Calculated properties

crystal & symmetry & method & result \\
\hline
K$_{2}$HfH$_{6}$ & P-62m & DFT-HSE06 & calculated direct band gap 5.24 eV; calculated E$_{gap}$ with SO coupling 4.81 eV; calculated lowest direct energy gap with spin–orbit effects 5.14 eV \\
Cs$_{2}$La$_{10}$Co$_{2}$I$_{17}$ & C2/m & r²SCAN+rVV10 & calculated direct band gap 0.23 eV; calculated E$_{gap}$ with SO coupling 0.13 eV \\
Tl$_{2}$Np$_{2}$ZrSe$_{6}$ & C2/m & DFT-HSE06 & calculated direct band gap 1.63 eV \\
Ag2MnCl6 & R-3 & DFT-HSE06 & calculated direct band gap 1.58 eV \\